Computed values

Calculations on PbZrBa2O6 (Fm-3m) (uniaxial strain ε = +0.5% along [111]) with PBEsol0 yield a calculated smallest direct gap of 4.567 eV.
Calculations on BaP (Immm) with TASK yield a calculated smallest direct gap of 1.508 eV.